First-principles data

According to B1WC, MnGeO3 (space group C2/c) (spins ferromagnetic) has a theoretical band gap of 1.76 eV. At the WC level, Zr$_{2}$Co$_{3}$NiSi$_{4}$ (space group C222) shows a theoretical band gap of 0.00 eV. At the DFT (PBEsol) level, Li$_{5}$MnPt$_{6}$ (space group Immm) (on the lattice of Mg5MnPt6) shows a theoretical band gap of 0.00 eV. At the HSE06 hybrid DFT level, Li$_{12}$As$_{2}$BiP (space group Imm2) (-1.2% uniaxial strain along [010]) shows a theoretical band gap of 0.87 eV. At the HSE06 hybrid DFT level, NpB$_{2}$C (space group R$\bar{3}$m) shows a theoretical band gap of 0.00 eV. According to HLE16, Ga$_{2}$B$_{2}$N$_{3}$As (space group R3m) (remark: doubtful: so small a gap may close between the k-points) has a theoretical band gap of 0.08 eV. According to TASK, BaGaBO$_{4}$ (space group Pnma) (on the lattice of PbGaBO4) has a theoretical band gap of 5.67 eV. At the r2SCAN+SOC level, AlTa$_{2}$W$_{8}$ (space group C2/m) shows a theoretical band gap of 0.00 eV. According to optPBE-vdW, UFe2Ge2 (space group I4/mmm) has a theoretical band gap of 0.00 eV. When it is measured, the band gap is 0 eV (ThCr2Si2 type, a metal, no gap). At the r2SCAN+rVV10 level, PNO$_{2}$F$_{6}$ (space group C2/m) (at 1 GPa) shows a theoretical band gap of 4.02 eV. At the DFT (PBEsol) level, MgZnPt$_{3}$Si (space group R3m) shows a theoretical band gap of 0.00 eV. At the HSE06 hybrid DFT level, ordered In$_{0.4}$Ga$_{0.6}$As (space group Imm2) (+2% biaxial strain in the (001) plane) shows a theoretical band gap of 0.58 eV. In experiments on In0.4Ga0.6As (alloy, F-43m), the band gap is 0.9 eV (polycrystal, direct, n-type, extrapolated to 0 K, optical absorption). At the BEEF-vdW level, Co3PdGe4 (space group C2/m) shows a theoretical band gap of 0.00 eV. According to HSE06 hybrid DFT, CoRu7 (space group Fm-3m) has a theoretical band gap of 0.00 eV. At the HSE06+D3 level, α-CF$_{4}$ (+1.5% biaxial strain in the (001) plane) shows a theoretical band gap of 11.76 eV. According to TPSS, RuO2 (space group P42/mnm) (+1.5% shear strain between [110] and [001]) has a theoretical band gap of 0.00 eV. When unstrained RuO2 (rutile, P42/mnm) is measured, the band gap is 0 eV (metallic, no gap).